Computed values

According to TASK, CaZrGe2O7 (space group C2) (remark: doubtful) has a hole mass (harmonic mean over directions) of 2.352 m_e.
At the PBEsol level, ScSi2TaO8 (space group I-4m2) shows a hole mass (harmonic mean over directions) of 2.487 m_e, a shear modulus (Hill average) of 111.0 GPa, a Young's modulus (Hill average) of 287.3 GPa, an elastic constant C11 of 423.6 GPa, an elastic constant C12 of 80.87 GPa and an elastic constant C13 of 153.5 GPa.
At the r2SCAN level, KAgReBr5Cl (space group P1) (remark: doubtful) shows a hole mass (harmonic mean over directions) of 3.001 m_e.
At the LAK level, KBaSb (space group F-43m) (remark: doubtful) shows a hole mass (harmonic mean over directions) of 1.182 m_e.
At the LMBJ level, Sr2GeS4 (space group Fddd) shows a hole mass (harmonic mean over directions) of 1.152 m_e.
According to r2SCAN, MgCdZn4O6 (space group C2/m) has a hole mass (harmonic mean over directions) of 1.007 m_e.
At the r2SCAN+rVV10 level, FrLuSe2 (space group R-3m) shows a hole mass (harmonic mean over directions) of 0.425 m_e.
At the PBEsol level, Y4SeS3Te2 (space group C2) shows a hole mass (harmonic mean over directions) of 0.357 m_e, a shear modulus (Hill average) of 23.12 GPa, a Young's modulus (Hill average) of 59.65 GPa, a highest zone-centre vibration of the computed cell of 315.0 cm⁻¹, an energy of mixing from Y2Se2Te and Y2S2Te in the Immm structure of 4.009 meV/atom and a Poisson's ratio (Hill average) of 0.290.
According to r2SCAN, LiAg3Lu4Te8 (space group P-3m1) has a hole mass (harmonic mean over directions) of 0.247 m_e and an energy of mixing from LiLuTe2 and AgLuTe2 in the P-3m1 structure of 1.214 meV/atom.
At the HSE06 level, LiBa3SrB3N6 (space group R-3m) shows a hole mass (harmonic mean over directions) of 0.755 m_e.
According to optB88-vdW, W3MoS4Te4 (space group Cm) has a hole mass (harmonic mean over directions) of 1.025 m_e.
At the TASK level, Al5P2AsSb2 (space group Imm2) shows a hole mass (harmonic mean over directions) of 0.324 m_e.